Computed values

formula; space group; system; theory; result
MgIn3Sn2; Cmmm; (010) surface, 7.1 Å film; HISS; theoretical band gap 0.00 eV
LaYInGa (1 1 0) surface; P4mm, no. 99; film 13.0 angstroms in thickness; HSE; density of states within about 0.2 eV of the Fermi level 0.525 states/eV per atom